Q: What does transition-state theory on optB88-vdW//r2SCAN+rVV10 (no better than guessing on published processes) give for the initial uptake of bis(ethylcyclopentadienyl)ruthenium after the inhibitor hexanethiol (100 Pa; a layer with a one-molecule gap in each cell wherever it stays) on clean TiN(100) slab versus an a-Si₃N₄ slab with mixed termination (4.3 NH₂ + 4.3 NH per nm²) (under 10 Pa of precursor) (remark: r2SCAN+rVV10 missed its lab check on sticking probabilities; first steps on ideal surfaces, not a film's selectivity; one patch of a glass that a learned potential made; the slab has a lower form; this approach missed its lab check on selectivity; uptake on Si3N4 is rough; uptake on TiN(100) may be too low)?
A: The log₁₀ of the uptake selectivity ratio, TiN(100) over Si₃N₄, at 150 °C is -12.9 and the log₁₀ of the uptake selectivity ratio, TiN(100) over Si₃N₄, at 250 °C is -10.3.